crystal & system & functional & remark & result \\
\hline
H/Si(001)-(2×1) with rebonded SB-type steps & reaction BCl3(g) + H* → BCl2* + HCl(g) (exchange with a surface group; the two bonds swap partners) at a surface Si atom that is rebonded to a step, in-plane supercell area 4.73 nm² & r2SCAN+rVV10 & not checked against measurements & activation energy from the adsorbed state 1.39 eV; relative energy of the transition state (zero = separated reactants) 1.10 eV; reverse activation barrier measured from the adsorbed final state 0.67 eV; overall activation energy, largest rise from any state to a later one, with desorption included 1.39 eV \\
Cu$_{2}$O(100) with 5.6 bridging OH per 100 Å² (model for the native oxide on copper) & reaction O-H* + HfCp2Cl2 → O-Hf(C5H5)Cl2* + CpH (HfCp2Cl2 = dichlorobis(cyclopentadienyl)hafnium), in-plane cell area 1.43 nm² & rev-vdW-DF2//r2SCAN+rVV10 & r2SCAN+rVV10 missed its lab check on barriers & activation barrier from the adsorbed state 1.30 eV; ΔE$_{TS}$ (vs. separated reactants) 0.36 eV \\